First-principles data

Calculations on a Mo$_5$Nb(010) slab (space group Cmmm) (6.7 Å film) with PET-OMAD-S (machine-learned potential) yield a γ$_{surf}$ of 3.10 J/m^2.

Calculations on a L10 CuNi(110) slab (14.2 Å film) with LDA (remark: doubtful: it includes the strain energy of another functional's geometry) yield a γ$_{surf}$ of 2.43 J/m^2.